DFT results

Within r²SCAN, Th₅Ge₄As [I4/m] is found to have an absorption of a small sphere in water (400 to 700 nm) of 12 μm²/μm³ and an absorption of a small sphere in water (700 to 1350 nm) of 5.6 μm²/μm³.
Within r2SCAN+rVV10, lanthanum tin oxide (La₃SnO) [Cmmm] is found to have an absorption of a small sphere in water (400 to 700 nm) of 21 μm²/μm³ and an absorption of a small sphere in water (700 to 1350 nm) of 6.9 μm²/μm³.
Within r²SCAN, Y6Pd2Zn [Immm] is found to have an absorption of a small sphere in water (400 to 700 nm) of 22 μm²/μm³ and an absorption of a small sphere in water (700 to 1350 nm) of 5.5 μm²/μm³.
Tb3Cu4Si4 [Immm] was studied in r²SCAN, where its absorption of a small sphere in water (400 to 700 nm) equals 12 μm²/μm³ and its absorption of a small sphere in water (700 to 1350 nm) equals 4.8 μm²/μm³.
nickel beryllium silicide (Ni₂Be₄Si) [P6₃mc] was studied in r²SCAN, where its absorption of a small sphere in water (400 to 700 nm) equals 12 μm²/μm³ and its absorption of a small sphere in water (700 to 1350 nm) equals 3.1 μm²/μm³.
strontium palladium platinum boride (SrPdPt₃B) [P6/mmm] was studied in r²SCAN, where its absorption of a small sphere in water (400 to 700 nm) equals 17 μm²/μm³ and its absorption of a small sphere in water (700 to 1350 nm) equals 5.0 μm²/μm³.
Within r²SCAN, Sc3Zn7Ga4 [C2/m] is found to have an absorption of a small sphere in water (400 to 700 nm) of 12 μm²/μm³ and an absorption of a small sphere in water (700 to 1350 nm) of 3.9 μm²/μm³.
intermetallic Y₄Mg₃Co [P4/mmm] was studied in r²SCAN, where its absorption of a small sphere in water (400 to 700 nm) equals 21 μm²/μm³ and its absorption of a small sphere in water (700 to 1350 nm) equals 7.1 μm²/μm³.
intermetallic HfRhZn₃ [P2₁/m] was studied in r²SCAN, where its absorption of a small sphere in water (400 to 700 nm) equals 13 μm²/μm³ and its absorption of a small sphere in water (700 to 1350 nm) equals 3.6 μm²/μm³.
Within r²SCAN, PdBe12 [I4/mmm] is found to have an absorption of a small sphere in water (400 to 700 nm) of 11 μm²/μm³ and an absorption of a small sphere in water (700 to 1350 nm) of 5.8 μm²/μm³.
holmium cobalt germanide (HoCoGe₂) [Cmcm] was studied in r²SCAN, where its absorption of a small sphere in water (400 to 700 nm) equals 15 μm²/μm³ and its absorption of a small sphere in water (700 to 1350 nm) equals 8.1 μm²/μm³.
Within r²SCAN, intermetallic SrPd₂AlSn [P4/nmm] is found to have an absorption of a small sphere in water (400 to 700 nm) of 36 μm²/μm³ and an absorption of a small sphere in water (700 to 1350 nm) of 4.8 μm²/μm³.